When an isolated neutral La–Pb atom pair (lowest-energy electronic state found) is calculated with scalar-relativistic r2SCAN, the highest occupied orbital energy (2.6 Å apart) is -3.39 eV.